Simulation summary

Formula	Case	Functional	Remark	Result
gaseous WCl5(NEtMe)	name: pentachloro(ethylmethylamido)tungsten	B2GP-PLYP-D3(BJ)//ωB97X-D3(BJ)	not checked against measurements	vertical ionization energy 9.60 eV; vertical electron affinity 3.16 eV; adiabatic electron affinity 3.37 eV; anion vertical detachment energy 3.46 eV
gaseous Ir(PH3)	name: (phosphine)iridium	ωB97M-V//ωB97X-D3(BJ)	not checked against measurements	vertical ionization energy 7.40 eV; adiabatic ionization energy 7.26 eV; vertical electron affinity 0.41 eV
gaseous CaF2	name: calcium difluoride	B2GP-PLYP-D3(BJ)//ωB97X-D3(BJ)	not checked against measurements	vertical ionization energy 11.96 eV; adiabatic ionization energy 11.08 eV; vertical electron affinity 0.57 eV; adiabatic electron affinity 0.77 eV; anion vertical detachment energy 0.94 eV
gaseous GaF3(C2H4)	name: (ethylene)trifluorogallium	ωB97M-V//ωB97X-D3(BJ)	not checked against measurements	vertical ionization energy 12.30 eV; adiabatic ionization energy (the cation is in loosely held pieces) 10.46 eV; adiabatic electron affinity (the anion is rearranged) 1.80 eV; anion vertical detachment energy (the anion is rearranged) 3.22 eV
gaseous Hf(NMe2)(OH)2	name: (dimethylamido)dihydroxohafnium	CCSD(T)//ωB97X-D3(BJ)	not checked against measurements	vertical ionization energy 6.12 eV; adiabatic ionization energy 5.98 eV; vertical electron affinity 0.38 eV; adiabatic electron affinity 0.47 eV; anion vertical detachment energy 0.91 eV
gaseous InO(OH)	name: hydroxooxoindium	PBE0-D3(BJ)//ωB97X-D3(BJ)	not checked against measurements	vertical ionization energy 9.30 eV; adiabatic ionization energy 9.09 eV; vertical electron affinity 0.79 eV; adiabatic electron affinity 1.61 eV; anion vertical detachment energy 2.66 eV
gaseous CHFClI	name: chlorofluoroiodomethane	CCSD(T)//ωB97X-D3(BJ)	-	vertical ionization energy 9.99 eV; adiabatic ionization energy 9.91 eV
gaseous AlHCl2	name: dichlorohydridoaluminium	B2GP-PLYP-D3(BJ)//ωB97X-D3(BJ)	-	vertical ionization energy 11.79 eV; adiabatic ionization energy 11.01 eV
gaseous BH3(PH3)	name: trihydrido(phosphine)boron	ωB97M-V//ωB97X-D3(BJ)	not checked against measurements	vertical ionization energy 11.16 eV; adiabatic ionization energy 9.50 eV
gaseous tmeda	name: tetramethylethylenediamine	CCSD(T)//ωB97X-D3(BJ)	-	vertical ionization energy 8.16 eV; adiabatic ionization energy 7.24 eV
gaseous PdI2	name: palladium diiodide	PBE0-D3(BJ)//ωB97X-D3(BJ)	not checked against measurements	vertical ionization energy 8.68 eV; adiabatic ionization energy (the cation is rearranged) 8.50 eV; adiabatic electron affinity 3.85 eV
gaseous Ru(EtCp)Et	name: ethyl(ethylcyclopentadienyl)ruthenium	ωB97M-V//ωB97X-D3(BJ)	not checked against measurements	vertical ionization energy 6.72 eV; adiabatic ionization energy 6.39 eV; vertical electron affinity 0.06 eV; adiabatic electron affinity 0.42 eV; anion vertical detachment energy 0.57 eV
gaseous Ru(N2)	name: (dinitrogen)ruthenium	r²SCAN-D4//ωB97X-D3(BJ)	not checked against measurements	vertical ionization energy 7.49 eV; adiabatic ionization energy 7.46 eV; vertical electron affinity 1.04 eV; adiabatic electron affinity 1.16 eV; anion vertical detachment energy 1.13 eV
gaseous WCl2(NH2)	name: amidodichlorotungsten	PBE0-D3(BJ)//ωB97X-D3(BJ)	not checked against measurements	vertical ionization energy 7.98 eV; vertical electron affinity 0.84 eV
gaseous Mo(CO)(CNMe)	name: carbonyl(methyl isocyanide)molybdenum	PBE0-D3(BJ)//ωB97X-D3(BJ)	a ground state's spin is unsure	vertical ionization energy 6.53 eV
gaseous GeFCl	name: chlorofluorogermylene	B2GP-PLYP-D3(BJ)//ωB97X-D3(BJ)	-	vertical ionization energy 10.99 eV
gaseous TiCl3(NH2)	name: amidotrichlorotitanium	PBE0-D3(BJ)//ωB97X-D3(BJ)	not checked against measurements	vertical ionization energy 10.27 eV; adiabatic ionization energy 9.73 eV; vertical electron affinity 1.70 eV; adiabatic electron affinity 2.21 eV; anion vertical detachment energy 2.66 eV
gaseous Rh(O)H2	name: dihydridooxorhodium	CCSD(T)//ωB97X-D3(BJ)	not checked against measurements	vertical ionization energy 9.39 eV; adiabatic ionization energy (the cation is rearranged) 8.67 eV; vertical electron affinity 2.02 eV; adiabatic electron affinity 2.20 eV; anion vertical detachment energy 2.25 eV
gaseous PhCF3	name: trifluoromethylbenzene	r²SCAN-D4//ωB97X-D3(BJ)	this method's mean absolute error is over its lab check's limit	vertical ionization energy 9.67 eV
gaseous WO2Me	name: methyldioxotungsten	PBE0-D3(BJ)//ωB97X-D3(BJ)	not checked against measurements	vertical ionization energy 9.16 eV; adiabatic ionization energy 8.61 eV; vertical electron affinity 1.62 eV; adiabatic electron affinity 1.79 eV; anion vertical detachment energy 2.08 eV
gaseous TiMeF3	name: trifluoro(methyl)titanium	B2GP-PLYP-D3(BJ)//ωB97X-D3(BJ)	not checked against measurements	vertical ionization energy 11.15 eV; adiabatic ionization energy 10.22 eV; vertical electron affinity 0.44 eV; adiabatic electron affinity 1.25 eV; anion vertical detachment energy 1.96 eV
gaseous RhFCl	name: chlorofluororhodium	PBE0-D3(BJ)//ωB97X-D3(BJ)	not checked against measurements	vertical ionization energy 10.46 eV; vertical electron affinity 2.68 eV; adiabatic electron affinity 2.80 eV; anion vertical detachment energy 3.02 eV
gaseous CoOCl	name: chlorooxocobalt	CCSD(T)//ωB97X-D3(BJ)	not checked against measurements	vertical ionization energy 11.36 eV; vertical electron affinity 2.78 eV; adiabatic electron affinity 2.80 eV; anion vertical detachment energy 2.89 eV
gaseous IrF3	name: iridium trifluoride	CCSD(T)//ωB97X-D3(BJ)	not checked against measurements	vertical ionization energy 11.19 eV; vertical electron affinity 2.56 eV